First-principles data

At the r2SCAN meta-GGA level, CoNiAl2 in P4/mmm shows a net magnetization of 0.26 μB/atom.
According to r2SCAN meta-GGA, CuNi2Si in Fm-3m (in the unit cell of LiNi2Si) has a net magnetization of 0.00 μB/atom.
According to DFT (PBEsol), TiNiSn in F-43m (in the unit cell of HfNiSn) has a net magnetization of 0.00 μB/atom.
According to DFT (PBEsol), VWSi in F-43m has a net magnetization of 0.33 μB/atom.
According to vdW-DF-cx, HfNiGe in F-43m (on the lattice of HfNiSn) has a net magnetization of 0.00 μB/atom.
According to r2SCAN meta-GGA, Ni2Si in I4/mmm (in the unit cell of Pt2Si) has a net magnetization of 0.00 μB/atom.
At the optB88-vdW level, AgTi in I41/amd shows a net magnetization of 0.73 μB/atom.
At the r2SCAN meta-GGA level, TiAgPt2 in P-6m2 (in the unit cell of TiAgAl2) shows a net magnetization of 0.21 μB/atom.
According to AM05, PdTi in P4/mmm (in the unit cell of PdCd) (remark: doubtful) has a net magnetization of 0.00 μB/atom.
At the DFT (PBEsol) level, CoNi3Al4 in Im-3m shows a net magnetization of 0.09 μB/atom.
According to DFT (PBEsol), Mg2FeF6 in Fm-3m has a net magnetization of 0.49 μB/atom.
At the DFT (PBE) level, VTaSi2 in P-6m2 (remark: doubtful) shows a net magnetization of 0.18 μB/atom.
According to DFT (PBE), Ti3Ni2 in P-3m1 has a net magnetization of 0.46 μB/atom.
At the PW91 level, TiF2 in Fm-3m shows a net magnetization of 0.67 μB/atom.
At the TPSS level, HfNi2 in Fd-3m (in the unit cell of HfW2) shows a net magnetization of 0.00 μB/atom.
At the DFT (PBEsol) level, AgIr in P4/mmm shows a net magnetization of 0.18 μB/atom.